Calculations on HCOOH adsorbed on dried amorphous SiO2, with strained, exposed Si and 1.4 free OH per nm² (coverage 0.69 per nm², reacted: split into CHO2 (on Si) and H (on O), 1 O-H bond opened) with RPBE-D3//r2SCAN+rVV10 (remark: the same calculation in r2SCAN+rVV10 missed its lab check; one small patch, and a learned potential made the glass; the surface is metastable, as it has a lower form; other products may be lower) yield a reactive adsorption energy from the gas (negative if exothermic) of -2.45 eV. Calculations on SiH3(NMe2) adsorbed on Si(100)-(2×1), with one F on each dimer atom (coverage 0.85 per nm², reacted: split into SiC2H8NF (with F from the surface, unbound) and H (on Si), 1 Si-H bond opened) with r2SCAN+rVV10 (remark: not checked against measurements; other products may be lower) yield a reactive adsorption energy from the gas (negative if exothermic) of -1.20 eV.